Calculated properties

With DFT-r2SCAN, we obtain for Pt4SiB (space group C2/m, no. 12) a C11 of 478 GPa, a C12 of 107 GPa, a C13 of 141 GPa, a C22 of 496 GPa, a C23 of 134 GPa and a C33 of 479 GPa.